Calculated properties

At the SevenNet-l3i5 (machine-learned potential) level, CaGaIn (P63/mmc) shows a lowest optical phonon at the zone centre (negative if imaginary) of 30.82 cm⁻¹. At the MS1 level, BeAg2SiS4 (C2) (C2 order) (remark: doubtful: it includes the strain energy of another functional's geometry) shows a formation energy of -0.5 eV/atom. At the GGA-PBEsol level, TiIrSi (P-62m) shows a density of states within about 0.2 eV of the Fermi level of 0.682 states/eV per atom. At the r²SCAN level, GaAlSTeSe (P1) (-1.5% biaxial strain in the (100) plane, other dimensions held) shows an onset of strong absorption (10 per μm) of 2.931 eV, a reflectance at 589 nm of 23.52 %, a refractive index at 589 nm of 2.883, an extinction coefficient at 589 nm of 0.000, a refractive index at 193 nm of 1.998 and an extinction coefficient at 193 nm of 2.255. At the DFT-LDA level, ScNbN2 (P3m1) (remark: doubtful: it includes the strain energy of another functional's geometry) shows a formation energy of -1.8 eV/atom. According to DFT-LDA, BaSr2RhO5 (Immm) has a formation energy of -2.6 eV/atom. According to r²SCAN, InGa3BAs5 (R3m) (at 4 GPa) has a volume of 21 Å³/atom. According to r²SCAN, Mg2Zn3Se4Te (Imm2) has a formation energy of -1.0 eV/atom. At the HISS level, Pb4Sn2Se5Te (P3m1) (+3.6% shear strain between [1-100] and [11-20]) shows a calculated smallest direct gap of 0.417 eV. According to PET-OMAD-S (machine-learned potential), Ir8Li3CuGe4 (I4/mmm) (remark: without LO-TO splitting) has a highest zone-center phonon frequency of 484 cm-1. At the HSE level, Ga7P6Sb (R3m) shows a calculated band gap of 0.7 eV. At the rev-vdW-DF2 level, Ta6AlGaP (P-6) (on the lattice of Zr6AlGaP) shows a calculated band gap of 0.0 eV.